Calculations on BaSrAgBi in F-43m with MACE-MPA-0 (machine-learned potential) yield an incompressibility of 25 GPa.
With PET-OMat-S (machine-learned potential), we obtain for AsCa$_{2}$Li$_{2}$P in #115 an incompressibility of 37 GPa.
With PET-OMAD-S (machine-learned potential), we obtain for CuGaHgTe$_{3}$ in #8 an incompressibility of 48 GPa.
With hybrid DFT (HSE06), we obtain for In$_{2}$Rh$_{2}$Sn in #164 an incompressibility of 137 GPa.